hexagonal La2O3, pair made of a Ge dopant on a La site and a N dopant on an O site, charge +3, spin 1/2, on the O site with 4 La at a mean 2.39 Å, about C1 symmetry, nucleus: La with 7 O at 2.32 to 2.85 Å and 1 N at 2.86 Å, 2.86 Å from the atom with the most spin | HSE06 hybrid DFT | net unpaired spin inside the atomic Voronoi polyhedron 0.004 electrons | f-projected spin magnetization within the atom's PAW sphere 0.001 electrons
bilayer of ZrSSe (Se-Zr-S from the bottom) on ZrSSe (S-Zr-Se from the bottom) in AbC CbA stacking, site letters run upward through the stack, cations lowercase and anions uppercase | DFT-LDA (remark: not checked against measurements) | relative stacking energy (AbC AcB set to zero) 66.86 meV per unit cell | interlayer spacing d (between the facing atomic planes) 3.480 Å
In-Ga-Zn oxide (amorphous, 1:4:1 metal atomic ratio), O atom (bonded to 3 Ga; 2.85 Å from the defect) at an O vacancy holding one H (charge +1; as H on metal; the missing O was bonded to 1 In and 3 Ga; nearest metals Ga at 1.9 Å, Ga at 2.1 Å, Ga at 2.5 Å, In at 2.5 Å and Ga at 3.2 Å) | r2SCAN meta-GGA (remark: not checked against measurements; a learned potential made the glass; without the cell's charged background, about 0.2 eV higher per unit of positive charge; with the core hole its sign may differ) | O 1s binding energy shift in the initial-state approximation, relative to the O mean in the pristine film 0.07 eV | initial-state O 1s core-level binding energy shift relative to the same atom in the defect-free structure 0.17 eV
amorphous GeS2, reaction S-S + NH3 → S-NH2 + H-S of one molecule with one S-S bond, at one 2.06 Å bond picked as typical, with the attacked S bonded to 1 S and 1 Ge, and the leaving S to 1 S and 1 Ge at an angle of 94° to the bond | r²SCAN on r²SCAN+rVV10 geometries (remark: barely checked against measurements; a learned potential made the glass; probably about 0.2 eV too low, to judge by coupled cluster on molecules; the highest of 2 saddles; includes a lasting rearrangement of the glass) | ΔE‡ (relative to the separated gas molecule and glass) 2.07 eV